Li₂HfCl₆ (#162), in the unit cell of Li₂HfBr₆ by r2SCAN+D3(BJ) (remark: without LO-TO splitting) => highest-frequency Γ mode without LO–TO splitting 319 cm-1